Q: What does DFT (PBEsol) give for the (001) face of tetragonal ScMnGe [I4/mmm, #139] (t_film = 13.4 Å)?
A: The average DOS within approximately ±0.2 eV of the Fermi level is 0.788 states/eV per atom, the spin polarisation near the Fermi level is -41.51 % and the max. atomic spin moment ms is 1.782 Bohr magnetons.

Q: What does DFT (PBEsol) give for orthorhombic Pd₂Pt₆In [Imm2, #44]?
A: The formation enthalpy is -0.2 eV atom⁻¹.